At the r²SCAN level, Cd1 Se1 in F$\bar{4}$3m, cubic (in tension along [110], other stresses relaxed) shows a length of the most stretched Cd–Se bond at 0% tensile strain of 2.654 angstrom, a length of the most stretched Cd–Se bond at 1% tensile strain of 2.659 angstrom, a length of the most stretched Cd–Se bond at 2.5% tensile strain of 2.665 angstrom, a length of the most stretched Cd–Se bond at 5% tensile strain of 2.678 angstrom, a length of the most stretched Cd–Se bond at 7.5% tensile strain of 2.693 angstrom and a length of the most stretched Cd–Se bond at 10% tensile strain of 2.710 angstrom.